Calculated properties

| Crystal | Symmetry | Case | Method | Remark | Result |
|---|---|---|---|---|---|
| N dangling bond (backed by three Ga) near the interface of HfO₂ on GaN(0001) | - | 1.2 Å into the GaN from interface 2, the N face, (000-1), of GaN against HfO2, total charge +1, reaction: among the atoms of N-H + H on an anion, a step that breaks N-H and O-H and forms N-H and O-H | r2SCAN meta-GGA | one path at one site in one model; not checked against measurements | EIS relative to isolated DB⁰ + H₂(g) + h⁺ at the GaN VBM -3.27 eV; product-state energy referenced to the neutral dangling bond alone, gaseous H₂ and a hole at the valence band edge of GaN -3.27 eV |
| amorphous In-Ga-Zn-O (In:Ga:Zn = 2:1:3) | - | O atom (neighbours Ga at 1.85 Å (which has 4 O), In at 2.03 Å (4 O), In at 2.18 Å (5 O); 2.21 Å from the defect) at an O vacancy (charge +2; the missing O was bonded to 3 In and 1 Ga; nearest metals In at 2.2 Å, In at 2.3 Å, In at 2.5 Å, Ga at 2.6 Å and Ga at 3.1 Å) | HSE06 on r2SCAN geometries | such values missed their lab check; a learned potential made the glass | ¹⁷O quadrupole coupling C_Q (eQV_zz/h) 6.43 MHz; quadrupolar asymmetry parameter ηQ 0.38 |
| Mo(110) with half a monolayer of O adsorbed at three-fold hollows in a (2×1) pattern | - | C atom (in C11H19O2; bonded to H and 2 C) of reacted 2,2,6,6-tetramethyl-3,5-heptanedione (enol) (split into C11H19O2 (on Mo) and H (on O)), adsorbate coverage of 0.55 per nm² | r2SCAN ΔSCF on r2SCAN+rVV10 geometries | its lab check passed, but had no case like this; other products may be lower | C 1s core-level binding energy relative to EF (calibrated against one experimental peak) 284.03 eV |
| a-GaZnO (Ga:Zn = 2:1) | - | O atom (neighbours Ga at 1.84 Å (which has 4 O), Ga at 1.87 Å (4 O), Zn at 2.06 Å (2 O); 3.32 Å from the defect) at an O vacancy (charge 0; the missing O was bonded to 2 Ga and 2 Zn; nearest metals Zn at 1.6 Å, Zn at 1.6 Å, Ga at 1.9 Å, Ga at 2.5 Å and Ga at 3.5 Å) | r2SCAN ΔSCF | not checked against measurements; a learned potential made the glass | ΔBE(O 1s) relative to the O mean in the defect-free film 0.29 eV |
| clean Au(111) | - | ordered monolayer of the phosphonic acid C7H9O3P (R-PO(OH)2 → RPO3H* + ½ H2, R = benzyl), coverage 3.92 molecules nm⁻², 2 per surface cell | optB88-vdW on rev-vdW-DF2 geometries | not checked against measurements; noisy by about 0.05 eV; without the herringbone reconstruction | work function of the bare surface 5.51 eV |
| ordered Mg₀.₂₅Zn₀.₇₅Se | P-43m, #215 | nickel interstitial defect (Niᵢ), ordered alloy, under the most favorable growth conditions for the defect, Δμ_Ni = 0 eV relative to the elemental phase | r2SCAN with HSE06 band edges | a lower state may be missing; an unsure finite-size correction; not checked against measurements | E_f(q = +3, EF = E_VBM) 0.58 eV |
| amorphous In-Ga oxide (In:Ga = 1:5) | - | O atom (bonded to 3 Ga; 3.17 Å from the defect) at an O vacancy with two H 3.9 and 4.1 Å away (charge 0; as two H on metals; the missing O was bonded to 3 Ga; the metals nearest to the vacant site are Ga at 2.1 Å, Ga at 2.1 Å, Ga at 2.8 Å, Ga at 2.9 Å and Ga at 2.9 Å) | HSE06 on r2SCAN geometries | such values missed their lab check; a learned potential made the glass; includes a lasting rearrangement of the glass | ¹⁷O quadrupole coupling C_Q (eQV_zz/h) 6.57 MHz |
| I/Cu(111) at a coverage of 4.6 atoms/nm² | - | recoil ejection of I from the surface, momentum imparted along the outward normal to the topmost atom, I, held to the surface by 3 I-Cu bonds, 0.66 nm² surface cell at 0 K | r2SCAN meta-GGA | this method missed its lab check on differences between elements' cohesive energies | energy required to fully detach neutral I without re-optimisation of any atomic positions 2.85 eV |
| bixbyite Y₂O₃(111) with a bridging hydroxyl coverage of 3.1 OH/nm² | - | reaction O-Y(MeCp)2* + H2O → O-Y(MeCp)(OH)* + MeCpH (co-reactant's ligand exchange; following O-H* + Y(MeCp)3 → O-Y(MeCp)2* + MeCpH; the grafted Y is bonded to one O and one OH of the surface), slab model with a 1.94 nm² lateral cell | transition-state theory on rev-vdW-DF2//r2SCAN+rVV10 | r2SCAN+rVV10 missed its lab check on barriers; the barrier may be largely the molecule's release from another site; the products lie above the transition state | base-10 logarithm of the per-site rate (s⁻¹, per free site) of barrier crossing from the gas at 1 Torr and 200 °C 3.1; base-10 logarithm of the per-site rate (s⁻¹, per free site) of barrier crossing from the gas at 1 Torr and 300 °C 3.0; base-10 logarithm of the per-site rate (s⁻¹, per free site) of barrier crossing from the gas at 1 Torr and 400 °C 2.9; log10 of the rate coefficient in s⁻¹ for crossing the barrier out of the adsorbed state at 100 °C 2.2; log10 of the rate coefficient in s⁻¹ for crossing the barrier out of the adsorbed state at 200 °C 4.5; log10 of the rate coefficient in s⁻¹ for crossing the barrier out of the adsorbed state at 300 °C 6.0 |
| hydrogen interstitial (H_i) in low-density amorphous InGaZnO₄, density 4.75 g/cc | - | 168-atom model no. 7 | HSE06 (relaxed in HSE06) + transition-state theory with r2SCAN prefactors | a learned potential made the glass; the activation energy is too high, to judge by measurements | Arrhenius Ea of defect diffusivity D, charge +1, 100–400 °C 1.31 eV; log D0 (base 10, D0 in cm²/s) from the Arrhenius relation D = D0 exp(-Ea/kT), q = +1, 100 to 400 °C -1.8 |
| interstitial O defect in the near-interface region of an amorphous HfO₂/monolayer WS₂ stack | - | 0.1 Å into the monolayer WS2 from interface 1, bonded to 1 S at charge 0, bonded to 1 H + 1 Hf at charge -2 | TASK | one site in one model; one charge is only metastable; the same calculation in HSE06 missed its lab check | ε(0/-1) − E_VBM (monolayer WS₂) 1.95 eV |
| ordered Ga₀.₅Al₀.₅Sb | P-4m2, #115 | fluorine interstitial defect (Fᵢ), ordered alloy, under the most favorable growth conditions for the defect, Δμ_F = -5.06 eV relative to the elemental phase | r2SCAN+rVV10 with HSE06 band edges | a lower state may be missing; not checked against measurements | E_f(q = +1, EF = E_VBM) 2.14 eV; E_f(q = -1, EF = E_VBM) 2.29 eV; E_form (EF at midgap) 1.74 eV |
| HCl attack on an Y(OH)F(H₂O)-OY(OH)₂(H₂O) cluster representing Y₂O₃ with Y–O bond rupture in aqueous medium | - | 3 extra explicit H2O, [etchant] = 1 M (pre-associated), not the lowest path found, metal first coordinates the incoming group | ωB97M-V/SMD//B3LYP-D4 | this method missed its lab check; the metal has fewer neighbors than in many solids, so may react far more easily than its film; the metal may hold too few waters; ωB97M-V's barriers on metals are below measured ones; forms with a further bridge, which can be much lower, were left out | activation free energy at 25 °C (largest rise from the reactants or any earlier minimum) 65.2 kJ/mol |
| amorphous In-Ga-Zn oxide (In:Ga:Zn = 1:3:2) | - | O atom (bonded to 2 Ga and 2 Zn at 1.92 to 2.14 Å), defect-free, quenched sample 8 | r2SCAN with semicore states | such values missed their lab check; a learned potential made the glass | ¹⁷O quadrupole coupling C_Q (eQV_zz/h) 2.50 MHz |
| cubic indium(III) phosphide | F-43m, #216 | molybdenum on the indium site (Mo_{In}), spin state with total moment 2 μB for defect charge +1 and 1 μB for defect charge 0 | HISS | such values missed their lab check | 0 K emission peak width (FWHM) for capture of a CBM electron by the +1 charge state 0.12 eV; emission linewidth at 0 K for hole capture by the 0 charge state 0.12 eV |
| *Al(C₂H₅)₃Cl + *RuCl₃ → *Al(C₂H₅)₂Cl + *Ru(C₂H₅)Cl₃ on the mixed Al/Ru-terminated RuAl(110) surface | - | - | harmonic transition-state theory on r2SCAN+rVV10//rev-vdW-DF2 | the same calculation in rev-vdW-DF2 missed its lab check on barriers; the barrier may be far too high, as the path may not begin at the reactant's lowest pose; no saddle, as the path falls straight to the products; the slab's lower magnetic state isn't used | log10 of the reverse rate coefficient in s⁻¹ per surface site at 300 °C, for unit coverages of the reacting species -5.7 |